Simulation summary

According to r²SCAN, an O atom (bonded to 2 In and 2 Zn at 1.98 to 2.17 Å) (the higher in coupling of 2 such) in a-In–Ga–Zn–O with cation ratio In:Ga:Zn = 5:1:3 (quenched structure 1, no defects) (remark: such values missed their lab check; a learned potential made the glass) has a quadrupole coupling C_Q of ¹⁷O of 2.10 MHz and a field-gradient asymmetry η of 0.39.
According to transition-state theory with Eckart tunneling on ωB97M-V//ωB97X-D3(BJ), the gas-phase silylation reaction AlH(CH3)2 + SiH2Cl2 → AlH(SiHCl2)(CH3) + CH4 (remark: not checked against measurements) has a log10 of the rate constant in cm³ molecule⁻¹ s⁻¹ (100 °C, high-pressure limit) of -32.6, a log10 of the rate constant in cm³ molecule⁻¹ s⁻¹ (200 °C, high-pressure limit) of -28.9, a log10 of the rate constant in cm³ molecule⁻¹ s⁻¹ (300 °C, high-pressure limit) of -26.3 and a log10 of the rate constant in cm³ molecule⁻¹ s⁻¹ (400 °C, high-pressure limit) of -24.5.
At the rev-vdW-DF2 level, the band of the N-H stretch of hydrogen-bonded NH bonded to two Si (2 modes per cell) on amorphous Si3N4 slab bearing 4.3 NH2 and 4.3 NH per square nanometer of surface (cell area 1.2 nm²) (remark: not checked against measurements; one small patch, and a learned potential made the glass) shows an infrared intensity (per cell, field normal to the surface) of 51 km/mol.
At the r²SCAN+rVV10 level, an isolated slab with 8 metal-atom layers built from bulk ferroelectric Pca21 HfO2 in the (011) orientation (polar along c, each face carrying 3 × 2 F in place of 3 O per 37 Å²) (remark: not checked against measurements; the k-mesh can miss a band edge) shows an electron affinity (from the bulk band edge, polarization's positive face) of 3.39 eV and an electron affinity (from the bulk band edge, polarization's negative face) of 4.54 eV.
According to PBE0-D3(BJ)//ωB97X-D3(BJ), dissociative electron ionisation of an isolated MoOS molecule into MoS⁺, atomic oxygen and 2 outgoing electrons (remark: not checked against measurements) has a thermochemical threshold energy at 0 K of 13.49 eV.
At the LAK on r²SCAN geometries level, a Ga atom (neighbours O at 1.83, 1.85 and 1.87 Å; H at 1.61 Å; nearest metal Zn at 2.87 Å; 1.61 Å from the defect) at an O vacancy holding two H (charge 0; as two H on metals; the missing O was bonded to 2 Ga and 1 Zn; nearest metals Zn at 1.9 Å, Ga at 1.9 Å, Ga at 2.1 Å, Ga at 3.0 Å and Ga at 3.1 Å) in a-In–Ga–Zn–O with cation ratio In:Ga:Zn = 1:1:4 (remark: such values missed their lab check; a learned potential made the glass; includes a lasting rearrangement of the glass) shows a quadrupole coupling C_Q of ⁷¹Ga of -13.5 MHz and a field-gradient asymmetry η of 0.42.
According to LAK with a full core hole on r²SCAN geometries, an O atom (neighbours Ga at 1.87 Å (which has 4 O), Ga at 1.91 Å (3 O), In at 2.12 Å (5 O); 3.0 Å from the defect) at an O vacancy (charge 0; the missing O was bonded to 1 In, 1 Ga and 1 Zn; nearest metals Ga at 1.5 Å, Zn at 1.7 Å, In at 2.1 Å, Ga at 2.8 Å and Ga at 3.3 Å) in amorphous InGaZnO4 with a low mass density of 5.53 g cm⁻³ (1 eV broadening applied, energy calibrant: measured ZnO peak) (remark: not checked against measurements; a learned potential made the glass) has a peak cross-section of the O K-edge absorption (1st of 3 peaks) of 1.22 Mb, a peak cross-section of the O K-edge absorption (2nd of 3 peaks) of 0.35 Mb and a peak cross-section of the O K-edge absorption (3rd of 3 peaks) of 0.40 Mb.
At the HSE06 on r²SCAN geometries level, an O atom (bonded to 3 In and 1 Zn at 1.96 to 2.42 Å) in a-In–Ga–Zn–O with cation ratio In:Ga:Zn = 2:1:1 (quenched structure 6, no defects) (remark: such values missed their lab check; a learned potential made the glass) shows a quadrupole coupling C_Q of ¹⁷O of 3.35 MHz.